Calculated properties

a-Ga-Zn-O (cation ratio Ga:Zn = 5:1), Ga atom (with a share of the trapped electrons; neighbours O at 1.88, 1.89 and 1.90 Å; nearest metal Ga at 2.51 Å; 2.52 Å from the defect) at interstitial H (charge -1; as a hydroxyl; nearest metals Zn at 2.5 Å, Ga at 2.5 Å, Ga at 2.5 Å, Ga at 2.6 Å and Ga at 2.8 Å)
functional: HSE06 ΔSCF on r2SCAN geometries
remark: not checked against measurements; a learned potential made the glass; metals trap two of the electrons; includes a lasting rearrangement of the glass; without the cell's charged background, about 0.2 eV higher per unit of positive charge
core-level Ga 2p binding-energy shift (relative to its element's mean in the defect-free film): -0.57 eV

MoSi₂ in No. 139, V_Mo-V_Si divacancy
functional: GGA-PBEsol
remark: the same calculation in r2SCAN missed its lab check on diffusion in compounds; a lower path may exist; may not be converged with the cell's size
activation energy of diffusion, formation plus migration (in the basal plane, stoichiometric crystal at 300 °C): 7.92 eV
activation energy of diffusion, formation plus migration (along c, stoichiometric crystal at 300 °C): 8.89 eV

O-terminated TiN(111) (1 ML of O on the sites of the next N layer, with H on one third of the O atoms), surface O atom (bonded to 3 Ti, and to C of the adsorbate; 0.1 Å above the adsorbate-free surface's top heavy atom) beside reacted CF2 (turned into CHF2 (with H from the slab, on O)), 1.08 nm⁻² coverage
functional: r2SCAN ΔSCF on r2SCAN+rVV10 geometries
remark: its lab check passed, but had no case like this; an idealized termination; other products may be lower
core-level O 1s binding energy (from the Fermi level, calibrated to one measured line): 533.21 eV

(Mg, Ti)-codoped w-AlN with Mg on 16.7% and Ti on 16.7% of cation sites, (0001) film, equibiaxial strain -1%, one SQS realization (Al₃₂Mg₈Ti₈N₄₈), lowest unconstrained path found for polarization switching in 48 f.u.
functional: GGA-PBEsol
remark: not checked against measurements
switching barrier: 70.2 meV per formula unit

gallium interstitial in amorphous Ru₅₀Zr₅₀, relaxed from the largest voids, site-averaged
functional: RPBE on r2SCAN geometries
remark: not checked against measurements; a learned potential made the glass
solution energy (against bulk Ga): -0.52 eV
solution energy at the easiest hop's saddle (against bulk Ga): 0.52 eV

amorphous In-Zn oxide (In:Zn = 2:1), In atom (neighbours O at 2.01, 2.07, 2.12, 2.17 and 2.40 Å; nearest metal In at 2.93 Å; 2.29 Å from the defect) at an O vacancy (charge +2; the missing O was bonded to 3 In; nearest metals In at 2.3 Å, In at 2.3 Å, In at 2.4 Å, Zn at 3.1 Å and In at 3.6 Å)
functional: HSE06 on r2SCAN geometries
remark: such values missed their lab check, which had only other elements; a learned potential made the glass
quadrupole coupling C_Q of ¹¹⁵In: -365 MHz
field-gradient asymmetry η: 0.10

amorphous In-Ga-Zn oxide (In:Ga:Zn = 2:3:1), O atom (neighbours Ga at 1.84 Å (which has 4 O), In at 2.06 Å (6 O), Zn at 2.07 Å (5 O)), defect-free, quenched sample 5, rearranged to a lower form, 1 eV broadening, energy scale calibrated to ZnO's measured peak
functional: LAK with a full core hole on r2SCAN geometries
remark: such values missed their lab check; a learned potential made the glass
onset of the O K-edge absorption (where the cross-section reaches 0.25 Mb): 531.83 eV
centroid of the O K-edge absorption (over 528 to 548 eV): 538.73 eV
peak energy of the O K-edge absorption (1st of 4 peaks): 534.0 eV
peak energy of the O K-edge absorption (2nd of 4 peaks): 537.2 eV
peak energy of the O K-edge absorption (3rd of 4 peaks): 544.6 eV
peak energy of the O K-edge absorption (4th of 4 peaks): 546.9 eV

bare SrO-terminated tetragonal SrTiO₃(001) after adsorption of 9.9 HCl per nm², simulation cell with a 1.21 nm² cross-section parallel to the surface
functional: r2SCAN+rVV10
remark: a rebuilt layer, which a real surface needn't reach
mean Bader charge (added Cl bonded to 3 Sr, with at least one of those over 0.6 Å above it): -0.82 e
mean Cl-Sr bond length (added Cl bonded to 3 Sr, with at least one of those over 0.6 Å above it): 3.027 Å